crystal, system, theory, remark, ⁷¹Ga NMR quadrupolar coupling parameter C_Q [MHz], EFG asymmetry parameter η
low-density amorphous structure of InGaZnO4 at 5.53 grams per cubic centimetre, "Ga atom (bonded to 4 O; 3.64 Å from the defect) at an O vacancy (charge +2; the missing O was bonded to 2 In and 1 Ga; nearest metals In at 2.2 Å, Ga at 2.3 Å, In at 2.4 Å, In at 3.3 Å and Ga at 3.6 Å)", r²SCAN, such values missed their lab check; a learned potential made the glass, 17.5, 0.59
amorphous In-Ga-Zn oxide (In:Ga:Zn = 1:3:2), "Ga atom (bonded to 4 O; 3.86 Å from the defect) at an O vacancy holding one H (charge +1; as H on metal; the missing O was bonded to 2 Ga and 1 Zn; nearest metals Ga at 1.7 Å, Zn at 1.9 Å, Ga at 2.1 Å, Ga at 2.9 Å and In at 3.5 Å)", r²SCAN, such values missed their lab check; a learned potential made the glass, 10.9, 0.47